Calculated properties

crystal	symmetry	functional	remark	highest Γ-point phonon frequency of the simulation cell [cm-1]
Fe2RuB3	R32	HISS	doubtful: the result may have an error that comes from the set-up or the analysis	756.9
K2InGaTe4	I-4	SevenNet-0 (machine-learned potential)	-	183.0